Ag3Au3Cu (#44)
functional: PET-OMat-S (machine-learned potential)
remark: doubtful: the cell and its end members may not have kept one structure
E_mix (ref. Ag6Cu and Au6Cu, both Immm): -50.02 meV atom⁻¹